r2SCAN+rVV10 predicts that Au 4-atom cluster supported on TiN(111) with a complete O layer occupying the next layer of N sites (lowest-lying isomer found, unreacted with the support) (remark: this method missed its lab check; rests on an intact structure that is metastable against reacting with the surface; an idealized termination) has an energy released per atom when isolated adatoms aggregate into the cluster (positive if exothermic) of 1.54 eV, a reaction energy for cluster(N) → cluster(N−1) + isolated adatom, all adsorbed of 1.71 eV, an excess energy per atom relative to the bulk metal of 1.68 eV, an E$_b$ = (E$_{slab}$ + n E$_{atom}$ − E$_{cluster}$/slab)/n of 2.14 eV and an energy to split into supported clusters of 2 and 2 atoms of 1.57 eV. GGA-PBEsol gives a 4-atom Ru cluster on α-cristobalite SiO2(101) with 4.9 NH2 per nm² (lowest form found, unreacted with the surface) (remark: the same calculation in r2SCAN+rVV10 missed its lab check; may include a change of the surface itself; an atom lies within the surface; includes the cost of raising sunken adatoms to the surface; the surface is metastable, as it has a lower form; the flat form isn't level) an energy released per atom when isolated adatoms aggregate into the cluster (positive if exothermic) of 1.05 eV.